Calculated properties

Within HSE06@PBE, a two-dimensional structure of MoSSe is found to have an ionisation energy of 5.7 eV.

Within DFT (PBEsol), the (010) facet of anduoite (ruthenium diarsenide) (15.4 Å thick layer) is found to have an ionisation energy of 5.0 eV.

Within optB86b-vdW, a two-dimensional structure of 2H-tungsten ditelluride (space group #194) (2 layers thick) is found to have an ionisation energy of 4.8 eV.

Experiment gives SiO2 (amorphous) an ionisation energy of 9.4 eV. The (0001) facet of alpha-quartz silica (space group #154) (10.9 Å thick layer) was studied in r2SCAN+D3(BJ), where its ionisation energy equals 8.7 eV.

In experiments on GaTe (C2/m), the ionisation energy is 4.95 eV. Within HSE06 hybrid DFT, a two-dimensional structure of epsilon-gallium telluride (2 layers thick) (remark: doubtful) is found to have an ionisation energy of 5.2 eV.

A two-dimensional structure of ordered GaSe0.5S0.5 (space group #164) (1 layer thick) was studied in PBE+D3(BJ) (remark: doubtful), where its ionisation energy equals 6.2 eV.

Within r2SCAN+rVV10, a two-dimensional structure of HfSSe (space group #12) (2 layers thick) is found to have an ionisation energy of 6.1 eV.

Within DFT (PBEsol), the (001) facet of platinum disulfide (space group #205) (8.7 Å thick layer) (remark: doubtful: the cells may differ in a second way, such as a distortion that only some of them made, so their differences needn't come from the stated change) is found to have an ionisation energy of 5.3 eV.

A (110) film of InN (about 8 Å thick, with Sc for the outermost In) was studied in DFT (PBEsol), where its ionisation energy equals 3.6 eV.

Within DFT (PBE), the (11-20) facet of ordered Hg0.5Zn0.5Se (space group #156) (4.1 Å thick layer) is found to have an ionisation energy of 5.7 eV.

Within vdW-DF-C09, a two-dimensional structure of scandium chloride (space group #148) (2 layers thick) is found to have an ionisation energy of 8.0 eV.

The (11-20) surface of InGaPSb (space group R3m) (4.3 Å film) was studied in PBE+D3, where its ionisation energy equals 5.3 eV.

The (10-10) facet of wurtzite magnesium telluride (space group #186) (16.0 Å thick layer) was studied in DFT-LDA, where its ionisation energy equals 6.1 eV.

Within r2SCAN+D3(BJ), a sheet of CdSnS2 (space group R3m) (2 layers) (remark: doubtful) is found to have an ionisation energy of 4.7 eV.

A neutral Se vacancy in a sheet of Al2TeSe (36-atom cell) was studied in HSE06@PBE (remark: doubtful), where its ionisation energy equals 5.6 eV.

Within DFT-LDA, a sheet of GeSb2SeTe3 (space group R3m) (1 layer) (remark: doubtful) is found to have an ionisation energy of 4.1 eV.